Calculations on BaAlInPo₄ [P422] with HSE06 hybrid DFT (remark: doubtful: it includes the strain energy of another functional's geometry) yield an E − E(I222 ordering) of 2.318 meV per atom.